{"compound": "ordered TaWS3.5Se0.5", "space_group": "Cm", "system": "two-dimensional (2D) nanosheet, layer number N = 1", "method": "HSE06+D3(BJ)", "remark": "doubtful: it includes the strain energy of another functional's geometry", "E_form [eV atom⁻¹]": -0.95}